Calculated properties

Crystal, Symmetry, Case, Method, Result
Zr8Si, I4/mmm, "(001) facet, 6.3 Å film", PBEsol, γ_surf 1.70 J m-2
MnNiZn4Cd2, P4/mmm, -, PBEsol, net spin moment 0.39 μ_B/atom
Sc5Si2Te2, -, "(001) film, about 11 Å thick (on the ordered crystal's own axes), with Y for the outermost Sc", LDA, vacuum work function 2.84 eV
NiTa2Se6, C2/m, "freestanding sheet, 1 layer", r2SCAN+rVV10, vacuum work function 5.27 eV